δ′-LiAl3 in Pm-3m, +1.5% uniaxial strain along [111], other dimensions held by LDA => calculated band gap 0.00 eV
In3AlP2As2 in Fmm2, Amm2 order with 50% unlike pairs by r²SCAN => calculated band gap 1.10 eV
AlInO3 in R32, rhombohedral, +1% biaxial strain in the (0001) plane by HSE06@PBE => calculated band gap 4.02 eV
NiCoGeSi in P21/m, monoclinic by revPBE => calculated band gap 0.00 eV
BiCu4Li2AsO8 in P4mm, tetragonal by PW91 => calculated band gap 0.00 eV
GaB2N3 in Cmcm by rev-vdW-DF2 => calculated band gap 2.44 eV
Cu2WS2Se2 in Fmm2, at 2 GPa by HSEsol => calculated band gap 1.63 eV
AgLaO2 in R-3m by HSE06@PBE => calculated band gap 3.29 eV